At the r2SCAN+rVV10//rev-vdW-DF2 level, the CH₃CH₂CH₂CH₃* → CH₃CH₂CH₂CH₂* + H* step on a θ-CuAl₂(101) slab with mixed Al/Cu termination (remark: the same calculation in rev-vdW-DF2 missed its lab check) shows an activation barrier from the adsorbed reactant of 1.47 eV and an energy of the transition state relative to the gas-phase reactant of 1.13 eV.
At the rev-vdW-DF2 level, the loss of one N atom from adsorbed N₂O to the Rh(111) surface, leaving NO* and N*, at a chlorine precoverage of 6.0 atoms per nm² (surface cell area 1.01 nm²) (remark: this method missed its lab check on clean surfaces' barriers; the barrier may be too high, as the path starts above the reactants' lowest state) shows an activation barrier from the adsorbed reactant of 0.65 eV, a reverse activation barrier from the separately adsorbed products of 1.64 eV, an energy of the transition state relative to the gas-phase reactant of 0.13 eV and an energy of the transition state less that on the clean surface, both relative to the gas of 0.53 eV.
According to r2SCAN+rVV10//rev-vdW-DF2, the reaction Ir(EtCp)(CO)2* → Ir(cyclo[C(CHCH3)CHCHCHCH])(CO)2* + H* on Ir(111) precovered with 7.4 O per nm² (surface cell area 1.61 nm²) (remark: the same calculation in rev-vdW-DF2 missed its lab check on clean surfaces' barriers) has an activation barrier from the adsorbed reactant of 0.88 eV, an energy of the transition state relative to the gas-phase reactant of -1.74 eV and an energy of the transition state less that on the clean surface, both relative to the gas of 1.86 eV.
According to r2SCAN+rVV10//rev-vdW-DF2, Al(CH₃)₂ClI* → Al(CH₃)₂Cl* + I* on Al/Cu-terminated η2-CuAl(001) (axes b < c < a) (remark: the same calculation in rev-vdW-DF2 missed its lab check) has an activation barrier from the adsorbed reactant of 0.50 eV.
At the RPBE//rev-vdW-DF2 level, the decomposition of Ni(CH₂CHCH₂)₂* to Ni(CH₂CHCH₂)* + CH₂CHCH₂* on Cl-covered Ni/Si-terminated NiSi(111) at 5.2 Cl/nm² (surface cell area 1.16 nm²) (remark: the layer rearranges into a higher form than its reference, and a lower one may exist; the search may have missed a lower arrangement of the layer; the reactant is unbound in this method, so this means little) shows an activation barrier from the adsorbed reactant of 0.00 eV.
At the rev-vdW-DF2 level, the reaction CCHCHCHCHC* → 2 CHCHC* on Si/Ti-terminated C54-TiSi2(131) (axes a < b < c) (remark: this method missed its lab check) shows an activation barrier from the adsorbed reactant of 1.14 eV.
According to optB88-vdW//rev-vdW-DF2, the reaction N2H4* → 2 NH2* on Ru(0001) precovered with 1.3 cod per nm² (1.59 nm² cell, cod: 1,5-cyclooctadiene) (remark: the same calculation in rev-vdW-DF2 missed its lab check on clean surfaces' barriers) has an activation barrier from the adsorbed reactant of 0.22 eV and a reverse activation barrier from the separately adsorbed products of 2.10 eV.
According to RPBE//rev-vdW-DF2, the reaction Al(CH3)2Cl* → Al(CH3)Cl* + CH3* on Al-terminated RuAl(100) precovered with 2.5 (EtCp) per nm² (surface cell area 1.61 nm²) (remark: the barrier may be too high, as the path starts above the reactants' lowest state; the saddle has no imaginary mode on a rigid slab; the layer rearranges into a higher form than its reference, and a lower one may exist; the search may have missed a lower arrangement of the layer; the reactant is unbound in this method, so this means little) has an activation barrier from the adsorbed reactant of 1.08 eV.